| formula | space group | method | heat of formation [eV/atom] |
|---|---|---|---|
| Mn2CuO6 | P-31m, No. 162 | r2SCAN | -1.40 |